First-principles data

compound & space group & case & functional & remark & result \\
\hline
amorphous In-Ga-Zn oxide (In:Ga:Zn = 1:1:4) & - & Zn atom (neighbours O at 1.92, 1.93, 1.99 and 2.11 Å; nearest metal Zn at 2.91 Å; 2.34 Å from the defect) at interstitial H (charge +1; as a hydroxyl; nearest metals Zn at 2.3 Å, Ga at 2.6 Å, Ga at 2.7 Å, In at 2.9 Å and Zn at 2.9 Å) & LAK ΔSCF on r2SCAN geometries & not checked against measurements; a learned potential made the glass; without the cell's charged background, about 0.2 eV higher per unit of positive charge & core-level Zn 2p binding-energy shift (relative to its element's mean in the defect-free film) -0.02 eV \\
4H-SiC & - & substitutional scandium impurity at the silicon site next to a substitutional phosphorus impurity at the carbon site (ScSi–PC), 4H polytype, charge +1, spin 1/2, on the quasi-cubic site of C and the quasi-cubic site of Si, about Cs symmetry, nucleus: Si with 4 C at 1.86 to 1.88 Å, 1.86 Å from the atom with the most spin, mean of 2 alike & r2SCAN on HSE06 geometries & the isotropic part lacks core polarization & isotropic ²⁹Si hyperfine coupling a 26.2 MHz; axial ²⁹Si hyperfine coupling b (A∥ = a + 2b) 0.72 MHz \\
beta-Ga$_{2}$O$_{3}$ & C2/m, #12 & substitutional cerium impurity at the gallium site (CeGa), octahedral Ga site, charge +1, no free-carrier scattering, 1e20 defects/cm³ & PBEsol (partly with r2SCAN force constants) + T-matrix and Boltzmann transport & the same calculation in r2SCAN missed its lab check on dopants that give free carriers; the longest shear waves are probably too slow & mean phonon-defect scattering rate from the mass change alone (1 THz) 0.11 ns⁻¹ \\
ferroelectric LiTaO$_{3}$ & R3c, #161 & platinum interstitial defect (Pt$_\text{i}$), with the pure elements as reservoirs & rev-vdW-DF2 with HSE06 band edges & a lower state may be missing; an unsure finite-size correction; the guest may have taken a host atom's site; not checked against measurements & formation energy with Fermi level in mid gap 2.90 eV; most stable charge with Fermi level in mid gap 4 e \\
gaseous Cr(CO)4(NCMe) & - & name: (acetonitrile)tetracarbonylchromium & ωB97X-D3(BJ) & - & shortest Cr-C distance (center to ligand) 1.831 Å; longest Cr-C distance (center to ligand) 1.906 Å; Cr-N distance 2.049 Å; smallest C-Cr-C angle 88 degrees; largest C-Cr-C angle 175 degrees; smallest C-Cr-N angle 92 degrees \\
wurtzite GaN alloyed with Ca and Si at 16.7% and 16.7% of the cation sites, respectively & - & (0001) film at 0% biaxial strain, one quasi-random Ga32Ca8Si8N48 cell, uniform polarization reversal through the layered hexagonal structure & HSE06 on r2SCAN+rVV10 geometries & not checked against measurements & switching barrier 514.3 meV per formula unit \\
clean C54-TiSi$_{2}$(001) & - & surface Ti atom (bonded to 8 Si, and to Cl and W of the adsorbate; level with the adsorbate-free surface's top heavy atom; one of 2 alike) beside reacted WCl5 (split into Cl4W (on Si and Ti) and Cl (on Ti)), coverage 0.64 per nm² & PBEsol ΔSCF on r2SCAN+rVV10 geometries & its lab check passed, but had no case like this; the thin slab distorts; the surface is metastable, as it has a lower form; its calibration, in a metal, may not carry over; other products may be lower & core-level Ti 2p3/2 binding energy (from the Fermi level, calibrated to one measured line) 454.00 eV \\
isolated Si atom on suspended monolayer h-BN with one B monovacancy & - & - & HSE06-D3(BJ) on r2SCAN+rVV10 geometries & r2SCAN+rVV10 missed the one such barrier measured; only between two bound sites, not for getting free; leaving the opening costs more; partly strain, at r2SCAN+rVV10's lattice constant & barrier to pass through the sheet from where it lands 2.33 eV \\
*CH$_{3}$OH → *CH$_{2}$OH + *H on CO*-precovered Ru(0001), 9.8 CO* nm⁻² & - & 1.02 nm² cell & RPBE//rev-vdW-DF2 & any barrier to entering the layer is left out & energy of the transition state relative to the gas-phase reactant 1.46 eV \\
Pmn21-HfO$_{2}$ (polar orthorhombic) as a freestanding (101) slab 6 cation layers thick & - & indexed on a 3.4 × 5.1 × 3.8 Å cell, with 2 H2O taken up on each face per 26 Å² cell, faces named by its polarization as cut & HSE06 on r2SCAN+rVV10 geometries & not checked against measurements; the film left that phase as it relaxed, and what it became depends on the search; sensitive to the arrangement of H & vacuum level at the polarization's positive face minus that at its negative face 0.08 eV \\
(0001) surface of β-Si$_{3}$N$_{4}$ covered with NH$_{2}$ (6.0 nm⁻²) and NH (6.0 nm⁻²) & - & reaction N-H* + GeMe4 → N-GeMe3* + CH4 (first ligand exchange), 1.50 nm² cell & HSE06-D3(BJ)//r2SCAN+rVV10 & not checked against measurements & adsorption energy before reaction (negative if bound) -0.49 eV; reaction energy (from the separated reactants to the separated products) -0.69 eV; reaction energy (from the separated reactants to the adsorbed products, before desorption) -0.85 eV; desorption energy of the gaseous product 0.16 eV \\
Al3 Nb1 & I4/mmm, #139 & Re dissolved, rich limits set by the pure elements or spontaneous vacancies, ignoring other compounds & optB86b-vdW on r2SCAN geometries & the same calculation in r2SCAN missed its lab check; this route is in doubt & equilibrium activation energy of diffusion by Al vacancies, from its most stable site (Nb-rich) 2.61 eV; equilibrium activation energy of diffusion by Al vacancies, from its most stable site (Al-rich) 5.41 eV \\